First-principles data

r²SCAN+rVV10 run on trigonal magnesium bismuthide finished: total magnetic moment per atom = 0.00 Bohr magnetons per atom
r2SCAN meta-GGA run on Gd2AlGe2H [#127] finished: total magnetic moment per atom = 0.00 Bohr magnetons per atom